Relaxed structures from a DFT study of the reaction In(CH3)2* → InCH3* + CH3(g) (desorption of a radical) at a surface As atom on otherwise clean GaAs(110)

They can include metastable forms and reference structures, such as a clean host or a free molecule. Learned potentials proposed many of the starting structures, and made any amorphous part.

A slab (As30C3Ga30H21In), relaxed in r2SCAN+rVV10 with the first 24 atoms held:
85
Lattice="11.9806 0 0 0 11.2954 0 0 0 27.5" pbc="T T F"
H 0 0.529 6.033
H 3.994 0.529 6.033
H 7.987 0.529 6.033
H 1.997 3.73 6
H 5.99 3.73 6
H 9.984 3.73 6
H 0 6.176 6.033
H 3.994 6.176 6.033
H 7.987 6.176 6.033
H 1.997 9.378 6
H 5.99 9.378 6
H 9.984 9.378 6
As 0 1.412 7.282
As 3.994 1.412 7.282
As 7.987 1.412 7.282
Ga 1.997 2.824 7.282
Ga 5.99 2.824 7.282
Ga 9.984 2.824 7.282
As 0 7.06 7.282
As 3.994 7.06 7.282
As 7.987 7.06 7.282
Ga 1.997 8.472 7.282
Ga 5.99 8.472 7.282
Ga 9.984 8.472 7.282
Ga 4.002 5.571 9.244
Ga 7.982 5.57 9.239
Ga 11.977 5.57 9.237
Ga 0 11.221 9.243
Ga 3.995 11.215 9.228
Ga 7.986 11.225 9.245
As 1.997 4.166 9.292
As 5.992 4.153 9.304
As 9.982 4.161 9.292
As 1.996 9.805 9.293
As 5.992 9.806 9.293
As 9.983 9.809 9.292
As 4 1.345 11.222
Ga 1.993 8.363 11.248
As 7.984 1.326 11.263
As 11.978 1.327 11.265
Ga 1.993 2.749 11.264
Ga 9.977 2.746 11.266
Ga 6.002 2.763 11.306
As 11.975 6.95 11.266
As 3.997 6.951 11.28
As 7.99 6.951 11.267
Ga 5.997 8.372 11.254
Ga 9.982 8.38 11.256
As 1.991 9.826 13.221
As 6.013 9.831 13.232
As 9.966 9.83 13.234
Ga 4.006 11.223 13.21
As 5.996 4.106 13.337
As 2.011 4.175 13.276
As 9.971 4.164 13.272
Ga 7.952 5.573 13.329
Ga 11.971 5.575 13.33
Ga 11.968 11.233 13.31
Ga 7.987 11.293 13.344
Ga 4.046 5.581 13.355
Ga 1.891 2.331 14.825
Ga 9.945 2.326 14.841
Ga 1.974 8.006 14.8
Ga 6.012 8.016 14.818
Ga 9.982 8.006 14.798
As 4.034 1.292 15.252
Ga 6.138 2.723 15.386
As 7.994 1.122 15.5
As 11.935 1.117 15.495
As 7.996 6.815 15.475
As 11.973 6.806 15.472
As 3.989 6.862 15.497
H 1.189 9.833 16.713
H 6.621 9.941 16.773
In 3.895 10.437 16.785
H 5.012 4.33 17.049
C 5.935 3.749 17.055
H 6.776 4.434 17.179
C 1.956 9.79 17.488
C 5.835 9.823 17.521
H 5.918 3.056 17.899
H 2.012 8.79 17.917
H 5.808 8.798 17.89
H 1.653 10.498 18.264
H 6.088 10.494 18.347

A slab (As30C2Ga30H18In, net moment 1 μB), relaxed in r2SCAN+rVV10 with the first 24 atoms held:
81
Lattice="11.9806 0 0 0 11.2954 0 0 0 27.5" pbc="T T F"
H 0 0.529 6.033
H 3.994 0.529 6.033
H 7.987 0.529 6.033
H 1.997 3.73 6
H 5.99 3.73 6
H 9.984 3.73 6
H 0 6.176 6.033
H 3.994 6.176 6.033
H 7.987 6.176 6.033
H 1.997 9.378 6
H 5.99 9.378 6
H 9.984 9.378 6
As 0 1.412 7.282
As 3.994 1.412 7.282
As 7.987 1.412 7.282
Ga 1.997 2.824 7.282
Ga 5.99 2.824 7.282
Ga 9.984 2.824 7.282
As 0 7.06 7.282
As 3.994 7.06 7.282
As 7.987 7.06 7.282
Ga 1.997 8.472 7.282
Ga 5.99 8.472 7.282
Ga 9.984 8.472 7.282
Ga 4.015 5.569 9.241
Ga 7.979 5.576 9.246
Ga 11.967 5.567 9.238
Ga 3.998 11.217 9.234
Ga 7.987 11.231 9.25
Ga 11.978 11.213 9.232
As 5.997 4.148 9.308
As 1.999 4.179 9.278
As 9.974 4.161 9.296
As 1.997 9.804 9.285
As 5.998 9.806 9.298
As 9.976 9.804 9.298
As 4.002 1.35 11.229
As 11.979 1.351 11.229
Ga 2.003 2.766 11.244
Ga 1.994 8.316 11.21
As 7.984 1.333 11.275
Ga 5.997 2.768 11.32
Ga 9.976 2.756 11.282
As 4.018 6.947 11.272
As 7.985 6.924 11.299
As 11.956 6.942 11.268
Ga 6.005 8.379 11.267
Ga 9.967 8.373 11.266
As 1.999 9.791 13.133
As 2.017 4.265 13.216
As 5.993 9.833 13.249
As 9.97 9.829 13.241
Ga 0.018 11.199 13.204
Ga 3.972 11.218 13.215
As 10.003 4.137 13.328
Ga 7.978 11.271 13.335
As 5.967 4.071 13.381
Ga 7.947 5.53 13.379
Ga 4.063 5.633 13.38
Ga 11.974 5.643 13.384
Ga 2.001 2.429 14.718
Ga 5.994 8.011 14.835
Ga 9.993 8.008 14.823
Ga 9.886 2.277 14.896
Ga 2.002 8.261 15.024
As 3.93 1.156 15.336
As 0.072 1.157 15.356
Ga 6.091 2.66 15.439
As 7.956 1.045 15.537
As 7.995 6.826 15.486
As 0.031 6.888 15.513
As 3.973 6.893 15.511
In 2.114 10.77 16.565
C 5.858 3.702 17.089
H 4.928 4.271 17.058
H 6.689 4.401 17.202
H 5.842 3.025 17.944
C 1.924 10.856 18.733
H 1.928 0.61 19.025
H 0.989 10.385 19.028
H 2.767 10.336 19.184

A slab (As30C2Ga30H18In, net moment 1 μB), relaxed in r2SCAN+rVV10 with the first 24 atoms held:
81
Lattice="11.9806 0 0 0 11.2954 0 0 0 27.5" pbc="T T F"
H 0 0.529 6.033
H 3.994 0.529 6.033
H 7.987 0.529 6.033
H 1.997 3.73 6
H 5.99 3.73 6
H 9.984 3.73 6
H 0 6.176 6.033
H 3.994 6.176 6.033
H 7.987 6.176 6.033
H 1.997 9.378 6
H 5.99 9.378 6
H 9.984 9.378 6
As 0 1.412 7.282
As 3.994 1.412 7.282
As 7.987 1.412 7.282
Ga 1.997 2.824 7.282
Ga 5.99 2.824 7.282
Ga 9.984 2.824 7.282
As 0 7.06 7.282
As 3.994 7.06 7.282
As 7.987 7.06 7.282
Ga 1.997 8.472 7.282
Ga 5.99 8.472 7.282
Ga 9.984 8.472 7.282
Ga 4.015 5.569 9.241
Ga 7.978 5.576 9.246
Ga 11.967 5.566 9.238
Ga 3.998 11.217 9.234
Ga 7.987 11.231 9.25
Ga 11.977 11.213 9.231
As 5.997 4.148 9.309
As 1.999 4.18 9.278
As 9.973 4.161 9.296
As 1.997 9.804 9.285
As 5.998 9.806 9.298
As 9.976 9.804 9.298
As 4.002 1.35 11.229
As 11.979 1.352 11.228
Ga 2.003 2.767 11.244
Ga 1.994 8.315 11.207
As 7.984 1.334 11.275
Ga 5.997 2.768 11.321
Ga 9.976 2.757 11.282
As 4.018 6.947 11.272
As 7.984 6.923 11.299
As 11.955 6.942 11.268
Ga 6.005 8.378 11.268
Ga 9.967 8.372 11.266
As 1.998 9.792 13.13
As 2.017 4.265 13.216
As 5.993 9.833 13.249
As 9.97 9.829 13.241
Ga 0.017 11.2 13.202
Ga 3.971 11.218 13.215
As 10.003 4.137 13.33
Ga 7.978 11.27 13.336
As 5.966 4.07 13.381
Ga 7.947 5.529 13.38
Ga 4.063 5.633 13.381
Ga 11.974 5.644 13.385
Ga 1.999 2.429 14.718
Ga 5.994 8.011 14.836
Ga 9.993 8.008 14.824
Ga 9.886 2.276 14.896
Ga 2.003 8.263 15.023
As 3.928 1.155 15.338
As 0.071 1.156 15.356
Ga 6.093 2.66 15.441
As 7.956 1.044 15.538
As 7.996 6.825 15.486
As 0.031 6.889 15.515
As 3.973 6.895 15.512
In 2.114 10.763 16.556
C 5.86 3.701 17.091
H 4.934 4.277 17.057
H 6.696 4.393 17.208
H 5.835 3.023 17.945
C 1.897 10.781 18.724
H 1.721 0.515 19.032
H 1.052 10.153 19.001
H 2.812 10.401 19.175
